{"compound": "elementary step AlH₂(acac)(ads) → AlH₂(ads) + acac(ads) on Ni₂Al₃(10-11) with Al termination", "system": "acac: acetylacetonate", "method": "rev-vdW-DF2", "remark": "the saddle has no imaginary mode on a rigid slab; the barrier may be far too high, as the path may not begin at the reactant's lowest pose", "Al-O bond length in the transition state (breaking bond) [Å]": 2.31, "net Bader charge of the adsorbate at the transition state [e]": -3.01, "zero-point energy correction to the forward activation energy [eV]": -0.04}